When the gas-phase reaction Si3H8 + HF → SiH2(SiH3)F + SiH4 is calculated with r2SCAN-D4//PBE0-D3(BJ) (remark: not checked against measurements), the enthalpy of reaction at 298 K is -108.4 kJ/mol.
We ran r2SCAN-D4/SMD//B3LYP-D4 with 12 explicit outer waters on the ligand exchange reaction [Ga(H2O)6]³⁺ + C2H3O2⁻ → [Ga(C2H3O2)(H2O)5]²⁺ + H2O in water (ligand, in any protonation state: acetate) (remark: the same calculation in ωB97M-V/SMD missed its lab check; the method's mean absolute error on like measurements is 1.9 log units; a structure keeps a stray imaginary mode) and found that its decadic logarithm of the complexation constant at 25 °C is 4.8.
We ran rev-vdW-DF2 on the reaction CH3CH(CH3)C(CH3)CH3* → CH3C(CH3)C(CH3)CH3* + H* on Ru(0001) (remark: not checked against measurements) and found that its ΔE_rxn (species adsorbed separately) is -0.49 eV.
We ran r2SCAN+rVV10 on an Al atom (in C2H5Al; bonded to C, and to 2 O of the surface) of the adsorbed product of the step O-H* + O-AlEt2* → (O)2AlEt* + C2H6 (earlier: AlEt3 monomer binds at O-H and loses Et as C2H6) on a-SiO2 (4.1 OH/nm²) (coverage 0.69 per nm²) (remark: one small patch, and a learned potential made the glass; the surface is metastable, as it has a lower form; the product may have lower forms) and found that its length of the Al–C bond is 1.93 Å, its shortest Al(adsorbate)–O(surface) bond length is 1.69 Å, its length of the longest bond from aluminum to surface oxygen is 1.70 Å and its height z (z = 0 at the top heavy atom of the adsorbate-free surface) is 0.5 Å.
When O interstitial in an amorphous In-Zn mixed oxide (In:Zn = 1:3 by moles of metal) (at a site where it rests at charge 0 as a peroxide ion, with O bonded to Zn at 1.94 Å, In at 2.17 Å, and O bonded to Zn at 1.98 Å, In at 2.24 Å, In at 2.63 Å) is calculated with HISS (remark: a learned potential made the glass; not checked against measurements, and a related check on crystals missed; a single hole may be bound too weakly; one site in one model; includes a lasting rearrangement of the glass), the effective electron–electron correlation energy U is -1.11 eV.
We ran transition-state theory on r2SCAN+rVV10 on diethyl sulfide adsorbed on clean Cu(111) surface (0.88 nm² cell, gas at 10 Pa) and found that its log10(equilibrium coverage) of the molecularly adsorbed species at 250 °C, as a fraction of sites and with reactions neglected is -1.0.
When *CH3NH → *CH3N + *H on the Co/Si-terminated CoSi2(110) facet is calculated with harmonic transition-state theory on r2SCAN+rVV10//rev-vdW-DF2 (remark: the same calculation in rev-vdW-DF2 missed its lab check on barriers), the base-10 logarithm of the forward reaction rate constant in s⁻¹ at 200 °C is 2.9, the base-10 logarithm of the forward reaction rate constant in s⁻¹ at 300 °C is 4.7, the base-10 logarithm of the forward reaction rate constant in s⁻¹ at 400 °C is 6.0 and the log10(k_rev/s⁻¹) at 300 °C, per site at unit coverages is 3.1.
When Si-terminated IrSi(011) with one Ir atom 0.8 Å below the surface replaced by Ti (axes b < a < c) is calculated with BEEF-vdW on rescaled rev-vdW-DF2 geometries (remark: the same calculation in rev-vdW-DF2 missed its lab check on pure metals), the substitution energy of Ti for Ir relative to bulk Ti and bulk Ir is 0.20 eV and the solute segregation energy (zero at the corresponding site 3.5 Å deep, negative where this site is more stable) is 0.18 eV.